DFT results

Sr$_{2}$ZrTiO$_{6}$ (C2/m), Ag$_\text{Sr}$ center, on 1 of 6 sublattice sites / DFT (r2SCAN) / total spin magnetic moment of the cell 1 μB / maximum local spin moment 0.370 μB
Fe3Te4 (R-3), P substituting for Te (3-fold site), 1 in 16 / hybrid DFT (HSE06) (remark: doubtful: the cells may be in different spin or electronic states, so their differences needn't come from the stated change) / total spin magnetic moment of the cell 31 μB / maximum local spin moment 3.133 μB
CuSiO$_{3}$ (Pmma), As$_\text{Cu}$ center, on 1 of 6 sublattice sites / PBEsol+D3(BJ) (remark: not the ground state; doubtful: the moment doesn't fit the electron count, so bands are partly filled on this k-mesh) / total spin magnetic moment of the cell 3.134 μB / maximum local spin moment 0.552 μB
InGa$_{5}$PAs$_{5}$ (P2), Cd$_\text{Ga}$ center (site 2 of 3), on 1 of 10 sublattice sites / LMBJ (remark: doubtful) / total spin magnetic moment of the cell 0.333 μB / maximum local spin moment 0.046 μB
CoFCl, neutral Cl vacancy in a sheet, 36-atom cell / DFT-PBEsol / total spin magnetic moment of the cell 35 μB / maximum local spin moment 2.493 μB
RbScTe$_{2}$ (P6$_{3}$/mmc), Rb$_\text{i}^{0}$ center, 32-atom supercell / Hartree-Fock (remark: doubtful: the k-mesh, or the interpolation on it, may be too coarse) / total spin magnetic moment of the cell 0.000 μB / maximum local spin moment 0.000 μB
Mg$_{2}$VI$_{6}$ (P$\bar{1}$), S$_\text{I}$ center (next to 3 Mg), on 1 of 24 sublattice sites / DSH / total spin magnetic moment of the cell 11 μB / maximum local spin moment 2.728 μB
In$_{4}$Al$_{3}$PAs$_{6}$ (R3m), Ti$_\text{In}$ center (site 1 of 4), on 1 of 12 sublattice sites / DFT (r2SCAN) / total spin magnetic moment of the cell 1 μB / maximum local spin moment 0.809 μB
Sr$_{2}$As (I4/mmm), V$_\text{Sr}^{0}$ center (8-fold site), 30-atom supercell / DFT (LDA) / total spin magnetic moment of the cell 0.018 μB / maximum local spin moment 0.002 μB
MgSiO3 post-perovskite (Cmcm), Cr substituting for Si, 1 in 12 / PBEsol+SOC / total spin magnetic moment of the cell 2 μB / maximum local spin moment 1.944 μB / maximum absolute m$_{orb}$ over all atomic sites 0.016 μB
Ta$_{2}$Mo$_{2}$Se$_{5}$Te$_{3}$ (P3m1), Ta$_\text{i}^{0}$ center, 36-atom supercell / hybrid DFT (HSE06) (remark: doubtful: the cells may differ in a second way, such as a distortion that only some of them made, so their differences needn't come from the stated change) / total spin magnetic moment of the cell 0.029 μB / maximum local spin moment 0.014 μB
Pb3O4 (P42/mbc), Cu substituting for Pb (3-fold site), 1 in 12 / r2SCAN+rVV10 / total spin magnetic moment of the cell 1 μB / maximum local spin moment 0.641 μB
Zn$_{3}$SSe$_{2}$ (P31m), Fe$_\text{Zn}$ center (next to 4 Se), on 1 of 18 sublattice sites / SCAN+rVV10 / total spin magnetic moment of the cell 4.001 μB / maximum local spin moment 3.419 μB
MgAl$_{2}$Se$_{4}$, Ge$_\text{Al}$ center in a sheet, on 1 of 8 sublattice sites / mBEEF (remark: doubtful: the moment doesn't fit the electron count, so bands are partly filled on this k-mesh) / total spin magnetic moment of the cell 0.556 μB / maximum local spin moment 0.110 μB
SiTe$_{2}$ (C2/c), Nb$_\text{Si}$ center, on 1 of 12 sublattice sites / rVV10 (remark: doubtful: the moment doesn't fit the electron count, so bands are partly filled on this k-mesh) / total spin magnetic moment of the cell 0.750 μB / maximum local spin moment 0.476 μB
NiWO4 (P2/c), Pd substituting for Ni, 25% Pd / optB88-vdW (remark: not the ground state) / total spin magnetic moment of the cell 3.999 μB / maximum local spin moment 1.536 μB
Li2ClBr (I-42d), Te substituting for Cl, 1 in 8 / MS-PBEl / total spin magnetic moment of the cell 1 μB / maximum local spin moment 0.439 μB
NiAs-type BaO, P$_\text{O}$ center, on 1 of 24 sublattice sites / DFT-PBEsol / total spin magnetic moment of the cell 1 μB
bromide of Millon's base (Hg$_{2}$NBr), S$_\text{Br}$ center (11-fold site), on 1 of 8 sublattice sites / DFT-PBEsol / total spin magnetic moment of the cell 1 μB / maximum local spin moment 0.800 μB
Rb$_{2}$TeCl$_{2}$Br$_{4}$ (I4/m), Sb$_\text{Te}$ center, on 1 of 4 sublattice sites / DFT-PBEsol / total spin magnetic moment of the cell 0.941 μB / maximum local spin moment 0.163 μB
Al$_{2}$B$_{4}$N$_{5}$As (R3), V$_\text{N}^{0}$ center (site 2 of 3), 48-atom supercell / TM / total spin magnetic moment of the cell 1 μB / maximum local spin moment 0.160 μB
InGa$_{7}$TeSe$_{7}$ (P3m1), Cl$_\text{Se}$ center (site 3 of 7), on 1 of 21 sublattice sites / DFT (LDA) (remark: doubtful) / total spin magnetic moment of the cell 0.000 μB / maximum local spin moment 0.000 μB
Mo$_{2}$S$_{3}$Se (R3m), As$_\text{Se}$ center (site 1 of 2), on 1 of 6 sublattice sites / DFT (LDA) (remark: doubtful) / total spin magnetic moment of the cell 0.000 μB / maximum local spin moment 0.000 μB
RbKSb2S4 (C2, monoclinic), Ge_Sb (site 2 of 2), 1 out of 8 / r2SCAN+rVV10 / total spin magnetic moment of the cell 1 μB / maximum local spin moment 0.196 μB